DFT results

With r²SCAN+U, we obtain for the (110) surface of Cs2KFeF6 double perovskite (terminated by 2 F, with Cs2KFeF2 beneath) an E_surf of 0.40 J m-2. With r2SCAN, we obtain for the (210) surface of antiperovskite Mg3SbN (terminated by a half layer of MgSb, with Mg2N beneath) an E_surf of 1.13 J m-2.